According to r2SCAN meta-GGA, Hf₃CoCu₂Al₃ [P6̄2m] has a states at Fermi level with spin-orbit coupling of 0.59 per eV per atom and a cohesive energy with spin-orbit coupling of 5.07 eV/atom.
At the r²SCAN+rVV10 level, Na₂CdPaSe₄ [P2/m] shows a magnetic moment of 0.0 μB/atom.